First-principles data

The reaction B2H6 → B2H5* + H* (with further changes of bonds) on Ge(100) (2×1) reconstructed surface with every dimer atom capped by one H (in-plane cell area 1.28 nm²) was studied in r2SCAN+rVV10 (remark: other bonds change too), where its B–Ge bond length of the newly formed bond in the product equals 2.07 Å and its H–Ge bond length of the newly formed bond in the product equals 1.53 Å.